DFT results

Q: What does HISS + one-dimensional multiphonon theory with HSE06 coupling give for an O_i center in monoclinic IGZO (P2/m) (ordered-cation model, N↑ − N↓ equivalent to 1 μB at q = +1 and 0 μB at q = 0) (remark: other routes probably dominate; such values missed their lab check badly, and real capture can be far faster)?
A: The σn(T = 300 K) for direct multiphonon capture of an electron at a defect of charge +1 is 3.4e-21 cm² and the direct MPE hole capture cross section at 300 K (initial charge 0) is 3e-16 cm².

Task: estimate the r2SCAN result for an added Mg atom in a-LaAlO3 (charge state 0, averaged over the lowest-energy site in each cell) (remark: not checked against measurements; a learned potential made the glass; charge or spin leaves the guest in some cells).
Answer: dissolution energy relative to bulk Mg 0.77 eV and insertion energy relative to an isolated Mg atom -0.94 eV

Q: What does r2SCAN+rVV10 give for the reaction SiHCl(g) + H* → SiH2Cl* (insertion in a surface bond) at a surface Si atom that is rebonded to a step on hydrogen-terminated Si(001)-2×1 surface with SB steps in the rebonded configuration (lateral cell area of 4.73 nm²)?
A: The ΔZPE_ads before reaction is 0.08 eV.

Q: What does transition-state theory on rev-vdW-DF2//r2SCAN+rVV10 give for the reaction Mo(NtBu)2(NMe2)2 → Mo(NtBu)2(NMe2)* + NMe2* (Mo(NtBu)2(NMe2)2 = bis(tert-butylimido)bis(dimethylamido)molybdenum) at a full inhibitor layer of ethanol (bound by EtOH → C2H5O* + ½ H2; 5.9 per nm²), less one molecule per cell, on bare Mo(110) slab (A = 1.54 nm², P = 10 Pa) (remark: not checked against measurements; a lower path may exist; a product has no bond to the surface, and might desorb; from a constrained structure, not a true saddle; the inhibitors move aside, over an unknown barrier; the product can fall back, so it assumes a further step that takes 1 s; the reference layer relaxed to a lower form; with estimated vibrations)?
A: The log10 of the net rate per site in s⁻¹ at 150 °C, ignoring competing reactions is -28.9, the log10 of the net rate per site in s⁻¹ at 250 °C, ignoring competing reactions is -24.8 and the log10 of the net rate per site in s⁻¹ at 350 °C, ignoring competing reactions is -22.2.

Task: estimate the ωB97M-V//PBE0-D3(BJ) result for the gas-phase reaction Ir(CO)3(NO) → Ir(CO)2(NO) + CO (remark: not checked against measurements).
Answer: bond dissociation enthalpy, ΔH_298 110.9 kJ/mol, G(products) − G(reactants) at 298 K and 1 bar 62 kJ/mol, G(products) − G(reactants) at 500 K and 1 bar 28 kJ/mol and G(products) − G(reactants) at 700 K and 1 bar -5 kJ/mol

Q: What does ωB97M-V//r2SCAN+rVV10 with a CCSD(T) cluster correction give for the etch step (*O)2SiF2 + HCl(g) → (*O)SiClF2 + *OH (HCl breaking the Si-O back bond) on amorphous SiO2 surface bearing 4.1 OH per square nanometre (initial first coordination shell of one Si: F at 1.58, 1.58 Å and O at 1.59, 1.61 Å, in-plane cell area 1.45 nm²) (remark: r2SCAN+rVV10 missed its lab check on barriers; one patch of a glass that a learned potential made; one site of one small amorphous model; the reference surface relaxed to a lower form; the surface is metastable, as it has a lower form)?
A: The reaction barrier with respect to the adsorbed reactant is 1.53 eV, the ETS − E_separated reactants is 1.22 eV and the barrier height for the reverse reaction is 0.88 eV.

Q: What does r2SCAN with HSE06 band edges give for an As_O center in C-type yttrium(III) oxide (optimal growth conditions for doping, As at 0 eV and O at -4.04 eV on a chemical-potential scale where the pure elements are 0) (remark: not checked against measurements)?
A: The defect formation energy at the valence band maximum (q = +2) is -1.41 eV, the defect formation energy at the valence band maximum (q = +1) is 0.45 eV, the defect formation energy at the valence band maximum (q = 0) is 3.87 eV, the defect formation energy at the valence band maximum (q = -1) is 7.26 eV and the energy of defect formation with the Fermi level at the gap centre is 3.28 eV.

Q: What does RPBE on rescaled rev-vdW-DF2 geometries give for Al in place of one Ti atom 0.2 Å below the TiN(100) surface (remark: the same calculation in rev-vdW-DF2 missed its lab check on pure metals)?
A: The ΔE_sub (Al from Al(s), Ti to Ti(s)) is 1.67 eV and the seg. energy (ref. like site at depth 4.2 Å, negative favors this site) is 0.09 eV.

Task: estimate the RPBE//r2SCAN+rVV10 result for the reaction Al(C2H5)* + F* + C2H6(g) → Al(C2H5)2* + HF(g) at a top Al atom (originally bonded to 3 F and 3 O) on F-terminated α-Al2O3(0001) (10.2 F/nm²) (rebuilt surface geometry, in-plane cell area 1.37 nm²) (remark: not checked against measurements; a state may be metastable; the starting site has a lower form; the surface has many rebuilt forms, and lower ones may exist).
Answer: ΔE_uptake of the ligand 3.09 eV

Q: What does r2SCAN+rVV10 on rescaled rev-vdW-DF2 geometries give for the NiSi(111) slab with one C atom substituted at the Ni site 0.5 Å below its Ni/Si-terminated surface (carbon atom shifts off its nominal site on relaxing, crystal axes b < a < c) (remark: the same calculation in rev-vdW-DF2 missed its lab check on pure metals)?
A: The E_f(C_Ni) referenced to CH4(g) − 2 H2(g) and to FM bulk Ni is 3.37 eV and the seg. energy (ref. like site at depth 4.0 Å, negative favors this site) is -0.83 eV.

Task: estimate the r2SCAN+rVV10 result for AlCl3 bound to hydroxylated monoclinic ZrO2(-111), areal density of bridging OH 4.5/nm² (not dissociated, surface concentration 0.75E14 cm-2) (remark: a bond of the surface opens).
Answer: deformation energy of the surface 1.62 eV, molecular deformation energy on adsorption 2.13 eV, ΔE_int of the deformed adsorbate and slab -7.46 eV, non-local van der Waals contribution to the adsorption energy -0.41 eV, zero-point vibrational energy difference upon adsorption 0.04 eV and harmonic wavenumber of the highest-frequency adsorbate mode 656 cm^-1

Q: What does optB88-vdW//r2SCAN+rVV10 give for the reaction Ru(EtCp)(NC4H4) → Ru(EtCp)* + NC4H4* (Ru(EtCp)(NC4H4) = (ethylcyclopentadienyl)(pyrrolyl)ruthenium) at a full inhibitor layer of acetylacetone (enol) (bound by Hacac → C5H7O2* + ½ H2; 2.5 per nm²) on bare Ru(0001) slab (slab cell with a surface area of 1.57 nm²) (remark: not checked against measurements; the inhibitors move aside, over an unknown barrier)?
A: The reaction energy with the products still adsorbed, referenced to the separated reactants is 0.80 eV.